Simulation summary

Formula	Symmetry	System	Functional	Remark	Calculated electronic band gap [eV]	lab value
MnNbO₄	I4̄m2	(100) surface plane, 3.9 Å film	AM05	-	0.93	-
InGaAlSb3	Amm2	(110) surface, 8.2 Å film	r2SCAN meta-GGA	-	0.00	-
ZrTa2WC4	-	(11-20) film, about 8 Å thick	DFT (PBEsol)	-	0.00	-
Al₂In₃N₂P₃	R3m	(112̄0) surface plane, 5.7 Å film	rMS-RPBEl	-	0.96	-
BaCaHgBi2	Cmc21	(010) surface, 9.3 Å film	MS-PBEl	doubtful: the gap is so narrow that the bands may be crossed or inverted	0.13	-
BiFr₉Sb₂	Immm	-	optB88-vdW	-	0.00	-
Ge₃Se₄	C2/m	-	r2SCAN+SOC	-	0.00	-
Ga₂NbV₂	C2/m	(001) surface plane, 4.8 Å film	HSE03	-	0.00	-
Al₄Cu₂Fe	R3̄m	(101̄1) surface plane, 10.5 Å film	DFT (PBEsol)	-	0.00	-
BaCaLaSrTe₄	P2/m	-	HSE06 hybrid DFT	-	0.00	-
SeZn	R3m	(112̄0) surface plane, 6.0 Å film	r2SCAN meta-GGA	-	2.74	bulk SeZn (F-43m): band gap = 2.69 eV
HfNiY	P4/nmm	-	HSE06 hybrid DFT	-	0.00	-
AgSc₄Zn	P4/mmm	(110) surface plane, 9.2 Å film	v2-sregTM	-	0.00	-
Ru4FeIr4	I4/mmm	(101) surface, 6.8 Å film	DFT (PBEsol)	-	0.00	-
TiV3	Cmcm	(010) surface, 8.6 Å film	HSE06 hybrid DFT	-	0.00	-
Mg2Pd2Pt4B	I4/mmm	-	DFT (PBEsol)	-	0.00	-
AsCrTe	Pca2₁	-	DFT (PBEsol)	-	0.51	-
In₅Sr	P6/mmm	(101̄0) surface plane, 13.4 Å film	HSEsol	-	0.00	-
Cl₆CrNaTl₂	P3̄m1	-	HISS	-	4.53	-
CaCu2Al	R3m	(11-20) surface, 4.2 Å film	HSE12s	-	0.00	-
Ag₂BeSe₄Sn	I4̄	(100) surface plane, 5.9 Å film	N12-SX	-	0.47	-
AgAlCd₂O₄	I4̄2m	(100) surface plane, 5.1 Å film	r2SCAN+rVV10	-	1.16	-
CuMnPt₃	Cmcm	(001) surface plane, 3.9 Å film	HSE06 hybrid DFT	not the ground state	0.00	-
Rb₄SSe₄Te	Cm	-	SG4	-	0.82	-
MgPb2Sn2S5	R3m	(11-20) surface, 4.0 Å film	HSE06 hybrid DFT	-	2.53	-
Ga₄In₂S₃Te₃	Cm	-	SCAN+rVV10	-	1.35	-
GeSiSn₂	P3̄m1	-	r2SCAN+SOC	-	0.00	-
La₃Mo₂N₆W	C2/m	-	PBEsol+DMFT	-	0.00	-
Ga₂In₂La₃	C2/m	(010) surface plane, 10.4 Å film	HISS	-	0.00	-
CaCu₃Mg₃	P6₃/m	(0001) surface plane, 8.4 Å film	r2SCAN meta-GGA	-	0.00	-
Ca6Sc2N2Bi3Sb	C2	-	HSE06 hybrid DFT	-	0.31	-
AlO₃Sn	P3̄1m	(112̄0) surface plane, 5.0 Å film	HISS	-	4.59	-